compound  system  method  remark  shift in the centre of gravity of the O K-edge absorption with respect to the same atom in the absence of the defect, mean across 16 sites [eV]  lowest value over 16 sites of the oxygen K-edge X-ray absorption centroid shift, referenced to the same atom without the defect [eV]  first-moment (centroid) shift ΔE of the O K-edge absorption versus the same atom in the defect-free host, highest of 16 sites [eV]  1σ width of the distribution of O K-edge absorption centroid shifts over 16 sites [eV]
InGaZnO4 quenched into the amorphous state at 3 K ps⁻¹  O atom (of those within 4 Å) whose 1s level changes most at an O vacancy (charge +2)  LAK with a full core hole on r2SCAN geometries  such values missed their lab check; a learned potential made the glass; some sites aren't minima in HSE06; some sites include a lasting rearrangement of the glass  -0.09  -0.56  0.20  0.22